BiBaS2F [P4/nmm], (101) facet, 11.8-Å-thick slab
functional: DFT (PBEsol)
ionization potential: 4.0 eV

Y3PtAl3Ge2 [P-62m], neutral Ge-on-Al antisite, 27-atom cell
functional: optPBE-vdW
density of states within about 0.4 eV of the Fermi level: 0.404 states/eV per atom

ReTaSi [P-62m], (10-10) facet, 11.8-Å-thick slab
functional: r2SCAN meta-GGA
mean distance to the nearest neighbour: 2.510 Å
distance between the film's outermost nuclei: 10.31 Å
shortest distance between two atoms: 2.348 Å

Ta2Nb4C3 [Cm], neutral Ta vacancy (site 2 of 2), 27-atom cell, from the pure elements
functional: DFT (PBEsol)
formation energy: 5.2 eV

CoLa3 [Pnma], (100) facet, 6.9-Å-thick slab
functional: SOGGA
density of states within about 0.2 eV of the Fermi level: 1.110 states/eV per atom

InRh2Si [P4/mmm], neutral silicon antisite on the indium site, calculated in a cell of 32 atoms
functional: OFR2
density of states within about 0.4 eV of the Fermi level: 0.359 states/eV per atom

GaO (gallium monoxide), (110)-cut slab, approximately 9 Å thick, with Al on the outermost Ga sites
functional: DFT (PBEsol)
mean distance to the nearest neighbour: 1.803 Å
height between the outermost atoms: 7.422 Å
distance from a replaced site to the nearest atom of the rest of the film: 1.713 Å

Cu2Au8Mn [C2/m]
functional: DFT-LDA
remark: doubtful: it includes the strain energy of another functional's geometry
formation energy: 0.0 eV per atom

Cs2GeSe3 [C2/m], arsenic-for-selenium substitution (site 1 of 3), 1 out of 18
functional: BEEF-vdW
net spin moment of the cell: 1.001 μB
largest spin moment on one atom: 0.333 μB

ZnCaAs [C2/m], (010) facet, 8.4-Å-thick slab
functional: HSE06 hybrid DFT
mean distance to the nearest neighbour: 2.642 Å
distance between the film's outermost nuclei: 6.452 Å
shortest distance between two atoms: 2.455 Å

Co2CaSiP [I4mm], ruthenium-for-cobalt substitution, 1 out of 10
functional: DFT (PBEsol)
substitution energy: -0.1 eV

Ga3InN2Sb2 [Cm], (010) facet, 9.5-Å-thick slab
functional: v2-sregTM
calculated band gap: 0.6 eV

Mg4Rh2PtAu [R-3m]
functional: DFT (PBEsol)
remark: without LO-TO splitting
highest zone-center phonon frequency: 317 cm⁻¹

Sn2NbTaZrHf [C2]
functional: PET-OMat-S (machine-learned potential)
elastic Debye temperature: 236.0 K

Y4SiPTe2 [P2/m]
functional: HSE06 hybrid DFT
bulk modulus: 71 GPa

Ta4CrFe3 [P4/mmm], neutral Fe vacancy (site 1 of 2), 32-atom cell
functional: r2SCAN+rVV10
density of states within about 0.4 eV of the Fermi level: 0.743 states/eV per atom
spin polarisation near the Fermi level: 23.86 %
net spin moment of the cell: 10.34 μB
largest spin moment on one atom: 1.664 μB

ZnPd2Y3 [P-3m1]
functional: PET-MAD-S 1.6 (machine-learned potential)
elastic constant C44: 29.25 GPa
Poisson's ratio (Hill average): 0.322
longitudinal speed of sound in a polycrystal: 4.067 km/s
transverse speed of sound in a polycrystal: 2.082 km/s
elastic Debye temperature: 249.1 K

Ir3HfCa2 [P63/mmc], neutral hafnium vacancy, calculated in a cell of 36 atoms
functional: r2SCAN meta-GGA
mean outward shift of the defect site's first shell of neighbours: -0.044 Å
largest shift of a host atom: 0.230 Å

BaSnO3 (barium stannate) [R-3], (11-20) facet, 11.4-Å-thick slab
functional: DFT-LDA
electron affinity: 3.3 eV
experiment: BaSnO3 (Pm-3m): electron affinity = 3.91 eV

SnTi2 [P63/mmc]
functional: DFT-LDA
density of states within about 0.4 eV of the Fermi level: 0.956 states/eV per atom

GaAu3Sr2 [Pmm2]
functional: r2SCAN meta-GGA
density of states within about 0.4 eV of the Fermi level: 0.496 states/eV per atom

Cs2InCl5 [I4mm], Ga substituting for In, 1 in 4
functional: HSE06 hybrid DFT
calculated widest gap near the Fermi level: 4.836 eV
calculated gap between filled and empty levels: 4.836 eV

ZnCd2S2Te [Imm2], (100) facet, 4.1-Å-thick slab
functional: HSE06 hybrid DFT
calculated band gap: 2.8 eV

PdPt2Ta [Pmmn]
functional: OFR2
remark: doubtful: it includes the strain energy of another functional's geometry
formation energy: -0.7 eV per atom